Simulation summary

## amorphous In-Ga-Zn oxide (In:Ga:Zn = 10:1:1), O atom (bonded to 4 In; 3.80 Å from the defect) at two interstitial H from a split H2 (charge 0; as one H on metal and a hydroxyl; the metals nearest to either H are In at 1.9 Å, In at 2.0 Å, In at 2.5 Å, In at 2.6 Å and In at 2.7 Å)
HSE06 on r2SCAN geometries results
remark: such values missed their lab check; a learned potential made the glass
¹⁷O quadrupole coupling constant (C_Q): -2.15 MHz

## non-crystalline In–Ga–Zn oxide with [In]:[Ga]:[Zn] = 5:1:3, O atom (bonded to 1 In, 1 Ga and 1 Zn; 3.28 Å from the defect) at an O vacancy holding one H (charge -1; as H on metal; the missing O was bonded to 2 In, 1 Ga and 1 Zn; nearest metals Ga at 1.8 Å, In at 2.1 Å, In at 2.2 Å, Zn at 2.2 Å and In at 3.5 Å)
HSE06 on r2SCAN geometries results
remark: such values missed their lab check; a learned potential made the glass; it may ionize in a larger cell; metals trap two of the electrons, and in HSE06 such forms are almost never as stable as charge +1
¹⁷O quadrupole coupling constant (C_Q): 4.63 MHz

## amorphous InZnO_x (In/Zn = 5/1), O atom (bonded to 3 In and 1 Zn at 2.05 to 2.28 Å), defect-free, quenched sample 6
r2SCAN results
remark: such values missed their lab check; a learned potential made the glass
¹⁷O quadrupole coupling constant (C_Q): 2.48 MHz
electric field gradient asymmetry parameter: 0.55

## non-crystalline In–Ga–Zn oxide with [In]:[Ga]:[Zn] = 1:3:6, O atom (bonded to 2 Ga and 1 Zn at 1.82 to 2.05 Å), defect-free, quenched sample 7
HSE06 on r2SCAN geometries results
remark: such values missed their lab check; a learned potential made the glass
¹⁷O quadrupole coupling constant (C_Q): 5.60 MHz

## amorphous In-Ga oxide (In:Ga = 1:5), O atom (bonded to 4 Ga; to 3 Ga without the defect; 3.89 Å from the defect) at interstitial H (charge +1; as a hydroxyl; nearest metals Ga at 2.4 Å, Ga at 2.5 Å, Ga at 2.9 Å, In at 3.0 Å and Ga at 3.1 Å)
HSE06 on r2SCAN geometries results
remark: such values missed their lab check; a learned potential made the glass; includes a lasting rearrangement of the glass
¹⁷O quadrupole coupling constant (C_Q): 3.05 MHz

## amorphous In-Ga oxide (In:Ga = 1:1), O atom (bonded to 3 In; 3.95 Å from the defect) at interstitial H (charge +1; as a hydroxyl; nearest metals Ga at 2.4 Å, In at 2.6 Å, In at 2.6 Å, In at 2.7 Å and In at 2.9 Å)
HSE06 on r2SCAN geometries results
remark: such values missed their lab check; a learned potential made the glass
¹⁷O quadrupole coupling constant (C_Q): 7.09 MHz

## amorphous InGaZnO4 with a low mass density of 5.24 g cm⁻³, O atom (bonded to 1 Ga and 2 Zn; 2.98 Å from the defect) at an O vacancy (charge 0; the missing O was bonded to 2 Ga and 1 Zn; nearest metals Ga at 1.3 Å, Ga at 1.5 Å, Zn at 3.1 Å, Ga at 3.9 Å and In at 3.9 Å)
r2SCAN results
remark: such values missed their lab check; a learned potential made the glass
¹⁷O quadrupole coupling constant (C_Q): 4.67 MHz
electric field gradient asymmetry parameter: 0.58

## non-crystalline In–Ga–Zn oxide with [In]:[Ga]:[Zn] = 1:4:1, O atom (bonded to 1 In and 2 Ga; 3.11 Å from the defect) at interstitial H (charge -1; as a hydroxyl; nearest metals Ga at 2.2 Å, Ga at 2.7 Å, Ga at 2.7 Å, Ga at 2.8 Å and In at 3.0 Å)
LAK on r2SCAN geometries results
remark: such values missed their lab check; a learned potential made the glass; metals trap two of the electrons, and in HSE06 such forms are almost never as stable as charge +1; includes a lasting rearrangement of the glass
¹⁷O quadrupole coupling constant (C_Q): 4.32 MHz

## amorphous GaZnO_x (Ga/Zn = 1/1), O atom (of a hydroxyl; neighbours Ga at 1.88 Å (which has 4 O), Zn at 2.00 Å (5 O); H at 0.966 Å; 0.97 Å from the defect) at interstitial H (charge +1; as a hydroxyl; nearest metals Ga at 2.4 Å, Zn at 2.4 Å, Ga at 3.0 Å, Zn at 3.1 Å and Zn at 3.5 Å)
HSE06 on r2SCAN geometries results
remark: such values missed their lab check; a learned potential made the glass; the sign means little, as η is near 1
¹⁷O quadrupole coupling constant (C_Q): -6.74 MHz
electric field gradient asymmetry parameter: 0.94

## amorphous InGaO_x (In/Ga = 1/2), O atom (bonded to 1 In and 2 Ga; 2.45 Å from the defect) at interstitial H (charge -1; as H on metal; nearest metals Ga at 1.6 Å, Ga at 2.0 Å, Ga at 2.9 Å, Ga at 3.0 Å and In at 3.1 Å)
HSE06 on r2SCAN geometries results
remark: such values missed their lab check; a learned potential made the glass; usually not the lowest form at this charge
¹⁷O quadrupole coupling constant (C_Q): 5.22 MHz

## amorphous In-Ga-Zn oxide (In:Ga:Zn = 3:2:1), O atom (bonded to 1 Ga and 2 Zn; 2.64 Å from the defect) at an O vacancy holding one H (charge -1; as H on metal; the missing O was bonded to 2 In, 1 Ga and 1 Zn; nearest metals Ga at 1.6 Å, In at 2.1 Å, In at 2.2 Å, Zn at 2.9 Å and Zn at 3.0 Å)
r2SCAN results
remark: such values missed their lab check; a learned potential made the glass; it may ionize in a larger cell; metals trap two of the electrons, and in HSE06 such forms are almost never as stable as charge +1
¹⁷O quadrupole coupling constant (C_Q): 5.35 MHz
electric field gradient asymmetry parameter: 0.41

## amorphous InZnO_x (In/Zn = 1/1), O atom (bonded to 3 In and 1 Zn at 2.10 to 2.24 Å), defect-free, quenched sample 6
r2SCAN results
remark: such values missed their lab check; a learned potential made the glass
¹⁷O quadrupole coupling constant (C_Q): 2.66 MHz
electric field gradient asymmetry parameter: 0.41

## amorphous GaZnO_x (Ga/Zn = 1/2), O atom (bonded to 1 Ga and 3 Zn; 3.30 Å from the defect) at an O vacancy (charge +2; the missing O was bonded to 3 Zn; nearest metals Zn at 1.8 Å, Zn at 1.9 Å, Ga at 3.0 Å, Ga at 3.1 Å and Ga at 3.2 Å)
LAK on r2SCAN geometries results
remark: such values missed their lab check; a learned potential made the glass; includes a lasting rearrangement of the glass
¹⁷O quadrupole coupling constant (C_Q): -1.88 MHz

## amorphous GaZnO_x (Ga/Zn = 2/1), O atom (bonded to 2 Ga and 2 Zn at 1.87 to 2.14 Å), defect-free, quenched sample 7
r2SCAN results
remark: such values missed their lab check; a learned potential made the glass
¹⁷O quadrupole coupling constant (C_Q): 2.58 MHz
electric field gradient asymmetry parameter: 0.17

## amorphous Ga-Zn oxide (Ga:Zn = 1:5), O atom (bonded to 1 Ga and 2 Zn; to 1 Ga and 3 Zn without the defect; 2.64 Å from the defect) at an O vacancy (charge +2; the missing O was bonded to 1 Ga and 3 Zn; nearest metals Ga at 2.0 Å, Zn at 2.1 Å, Zn at 2.6 Å, Zn at 2.7 Å and Ga at 3.2 Å)
LAK on r2SCAN geometries results
remark: such values missed their lab check; a learned potential made the glass
¹⁷O quadrupole coupling constant (C_Q): 4.98 MHz

## non-crystalline In–Ga–Zn oxide with [In]:[Ga]:[Zn] = 2:1:2, O atom (bonded to 2 In, 1 Ga and 1 Zn; 3.22 Å from the defect) at an O vacancy with one H 2.2 Å away (charge -1; as H on metal; the missing O was bonded to 3 In and 1 Ga; the metals nearest to the vacant site are Ga at 1.6 Å, In at 2.2 Å, In at 2.5 Å, In at 2.5 Å and Ga at 3.4 Å)
r2SCAN results
remark: such values missed their lab check; a learned potential made the glass; it may ionize in a larger cell; metals trap two of the electrons, and in HSE06 such forms are almost never as stable as charge +1
¹⁷O quadrupole coupling constant (C_Q): 2.98 MHz
electric field gradient asymmetry parameter: 0.88